Computed values

| Compound | Symmetry | Method | Total magnetic moment per atom [Bohr magnetons per atom] |
|---|---|---|---|
| TaZr3C4 | Pm-3m, No. 221 | r2SCAN meta-GGA | 0.00 |
| Al2Sc4O9 | P2_1/c, No. 14 | r2SCAN meta-GGA | 0.00 |
| Sn2Bi2S5 | P-3m1, No. 164 | r²SCAN+rVV10 | 0.00 |
| ZrNa2Ge2O7 | P-1, No. 2 | r2SCAN meta-GGA | 0.00 |